Calculated properties

| Formula | Symmetry | Case | Theory | Remark | ∫(ρ↑ − ρ↓) dV over the atom's Voronoi cell [electrons] |
|---|---|---|---|---|---|
| monoclinic HfO2 | P21/c | La on Hf's site next to interstitial Cu, charge -1, spin 1/2, about C1 symmetry, nucleus: Cu with 3 O at 1.94 to 2.23 Å and 4 Hf at 2.59 to 2.77 Å, part of the defect and with the most spin | r2SCAN on HSE06 geometries | this charge is never the stable one | 0.273 |